Calculated properties

With PET-OMAD-S (machine-learned potential), we obtain for Heusler LiPd2Ge in Fm-3m a lowest optical phonon at the zone centre (negative if imaginary) of 132.5 cm⁻¹.

Calculations on MnS$_2$ (manganese disulfide) in Pa-3 with MACE-MPA-0 (machine-learned potential) yield a lowest optical phonon at the zone centre (negative if imaginary) of 162.8 cm⁻¹.

With r²SCAN, we obtain for CsAlSeS in Ama2 (+0.5% [001] uniaxial strain) a lowest optical phonon at the zone centre (negative if imaginary) of 28.32 cm⁻¹, a mean electronic relative permittivity of 3.170 and a long-wavelength refractive index (mean over directions) of 1.780.

With PBEsol, we obtain for Ba$_2$SrB$_2$O$_6$ in R-3m a lowest optical phonon at the zone centre (negative if imaginary) of 88.00 cm⁻¹, a mean electronic relative permittivity of 3.410, a mean lattice thermal conductivity at 300 K of 1.635 W/(m K), a lattice thermal conductivity along the c axis at 300 K of 1.744 W/(m K), a mean lattice thermal conductivity at 300 K with a single isotope of each element of 1.644 W/(m K) and a long-wavelength refractive index (mean over directions) of 1.847.

With PBEsol, we obtain for ZrAu2Al in Fm-3m a lowest optical phonon at the zone centre (negative if imaginary) of 82.23 cm⁻¹.

With r²SCAN, we obtain for Li$_2$TaNbO$_6$ in Imm2 a lowest optical phonon at the zone centre (negative if imaginary) of -140.3 cm⁻¹, a mean electronic relative permittivity of 4.266 and a long-wavelength refractive index (mean over directions) of 2.065.

Calculations on PdTe$_5$ in P2/m (+5.4% shear, axes [100] and [010]) with PET-OMAD-S (machine-learned potential) yield a lowest optical phonon at the zone centre (negative if imaginary) of 58.23 cm⁻¹.

Calculations on Y$_2$CuAl in Fm-3m with PBEsol yield a lowest optical phonon at the zone centre (negative if imaginary) of 59.86 cm⁻¹.

With PET-OMAD-S (machine-learned potential), we obtain for B11 TiCu (ε$_{biax}$ = +2.4% in the (100) plane, all other strains zero) a lowest optical phonon at the zone centre (negative if imaginary) of 162.6 cm⁻¹.

With rVV10, we obtain for F (fluorine) in R-3m (pressurized to 1 GPa) a lowest optical phonon at the zone centre (negative if imaginary) of 64.79 cm⁻¹.

Calculations on CeIrSi$_3$ in I4mm (keeping the LuIrSi$_3$ lattice) with PBEsol yield a lowest optical phonon at the zone centre (negative if imaginary) of 111.1 cm⁻¹.

With r²SCAN, we obtain for TiPtCu$_4$ in F-43m (+3% shear, axes [110] and [001]) a lowest optical phonon at the zone centre (negative if imaginary) of 73.64 cm⁻¹.